Simulation summary

(11-1) CuLaSe2 surface (P2_1/c)
functional: r²SCAN
ionization potential: 4.92 eV

(110) Zn2CdMgO4 surface (Pmn2_1)
functional: r²SCAN
ionization potential: 5.95 eV

(011) NiSr2TeO6 surface (P-1)
functional: r²SCAN
ionization potential: 5.00 eV

Li2ZnGeTe4 (I-4), (100) surface
functional: r2SCAN+rVV10
ionization potential: 5.48 eV

(110) Zn2TeSe surface (I-42d)
functional: r2SCAN+rVV10
ionization potential: 5.67 eV

(102) In2CdGeN4 surface (I-42m)
functional: r2SCAN+rVV10
ionization potential: 5.41 eV

SiCCl3F3 (C2/m), (11-1) surface
functional: r²SCAN
ionization potential: 8.39 eV

(100) Bi4Te5S surface (C2/m)
functional: r2SCAN+rVV10
ionization potential: 5.60 eV

Nd3NSe3 (Pnma), (100) surface
functional: r2SCAN+rVV10
remark: 4f levels left out
ionization potential: 5.12 eV

(11-20) Ga2Zn2O5 surface (R3m)
functional: r²SCAN
ionization potential: 6.34 eV

(010) Nb7LiO12 surface (P2_1/c)
functional: r²SCAN
ionization potential: 5.27 eV

(001) SnBeAg2Se4 surface (I-42m)
functional: r2SCAN+rVV10
ionization potential: 4.87 eV

Sc2(CN2)3 (R-3c), (01-12) surface
functional: r²SCAN
ionization potential: 6.62 eV

(001) Sr2O2F2 surface (C2/m)
functional: r²SCAN
ionization potential: 4.90 eV

(113) W2Sr3O9 surface (C2/c)
functional: r²SCAN
ionization potential: 6.90 eV

(10-10) YCoC6N6 surface (P6_3/mmc), spin-unpolarized
functional: DFT-LDA
ionization potential: 7.26 eV

(10-10) BaLiP surface (P6_3/mmc)
functional: r²SCAN
ionization potential: 3.20 eV

TiTaN3 (Pnma), (100) surface
functional: r²SCAN
ionization potential: 6.02 eV

(121) SrI2 surface (Pbca)
functional: r²SCAN
ionization potential: 6.40 eV

(112) ZnCdSe2 surface (P-4m2)
functional: r2SCAN+rVV10
ionization potential: 5.96 eV

(11-23) Bi2Ba3O8 surface (R-3m)
functional: r²SCAN
ionization potential: 5.94 eV

(11-20) CuPt-type GaInP2 surface
functional: r2SCAN+rVV10
ionization potential: 5.43 eV

(001) Ti2RaO5 surface (Pnma)
functional: r²SCAN
ionization potential: 5.87 eV

(100) InCuSiSe4 surface (I-4)
functional: r2SCAN+rVV10
ionization potential: 5.70 eV